Sr2AgZn in #38 by derived from our DFT code (r2SCAN), and from the RPA on the lowest face (on RPBE's orbitals, with r2SCAN's relaxation) -> product of shear modulus and interatomic spacing divided by the surface energy in the random phase approximation 7.7
B2 CaCd by derived from VASP (r2SCAN), and from the RPA on the lowest face (on RPBE's orbitals, with r2SCAN's relaxation) -> product of shear modulus and interatomic spacing divided by the surface energy in the random phase approximation 8.23
NaLaPb2 in #123 by derived from our DFT code (r2SCAN), and from the RPA on the lowest face (on RPBE's orbitals, with r2SCAN's relaxation) -> product of shear modulus and interatomic spacing divided by the surface energy in the random phase approximation 10.8